DFT results

* rhombohedral BiGaF$_6$ (space group R$\bar{3}$), biaxially strained by -0.5% in the (11$\bar{2}$0) plane: hybrid DFT (HSE06) calculated band gap E$_g$ 6.2 eV
* monoclinic CsRb$_5$Au$_2$Br$_4$ (space group C2/m), biaxially strained by -1.5% in the (001) plane, cell otherwise fixed: r²SCAN+D4 ε$_s$ 5
* tetragonal CuAl$_2$Se$_4$ (space group I$\bar{4}$2m): PET-OMAD-S (machine-learned potential) lowest optical phonon frequency at Γ (imaginary shown as negative) 57.90 1/cm
* monoclinic Li$_2$Ge$_4$Sb$_5$As (space group Cm): DFT (PBEsol) cell volume per atom 28 Å3/atom
* triclinic Au$_2$SnGeAs$_2$ (space group P1): DFT (r2SCAN) ρ 8.646 g cm⁻³, average nearest-neighbour interatomic distance 2.512 Å, avg. distance from Sn to its 4 NNs 2.640 Å, avg. distance from Ge to its 4 NNs 2.541 Å
* trigonal Al$_2$BAs$_3$ (space group P3m1), biaxially strained by +1% in the (0001) plane: hybrid DFT (HSE06) calculated E$_g$ (direct) 1.117 eV
* trigonal NaLaHgBr$_6$ (space group P312), at p = 1 GPa: DFT (PBEsol) cell volume per atom 31 Å3/atom
* monoclinic AlGa$_3$N$_3$As (space group Cm): DFT (r2SCAN) ρ 5.369 g cm⁻³, average nearest-neighbour interatomic distance 2.011 Å, lattice constant a 12.48 Å, b 3.358 Å, unit-cell parameter c 5.829 Å, lattice angle β of the conventional cell 116.6 degrees
* In4Al3P6Sb (space group Cm), +4.5% shear strain between [001] and [010]: DD-RSH-CAM calculated band gap E$_g$ 1.7 eV
* tetragonal LaScPt$_2$Zn (space group I$\bar{4}$m2), biaxially strained by +3% in the (001) plane, cell otherwise fixed: DFT (LDA) N(E) within ~0.2 eV of E$_F$ 0.775 states/eV per atom
* cubic MnRh$_2$Ga (space group Fm$\bar{3}$m), +1.5% [001] uniaxial strain: DFT (PBEsol) magnetic moment 1.0 Bohr magnetons per atom
* tetragonal VCrNi$_8$ (space group P4/m), biaxially strained by -1.2% in the (001) plane: hybrid DFT (HSE06) cell volume per atom 11 Å3/atom